{"compound": "Cr2MoMnO8", "space_group": "Cm, No. 8", "method": "r²SCAN", "average distance from the Mo site to its 6 nearest neighbors [angstrom]": 1.939}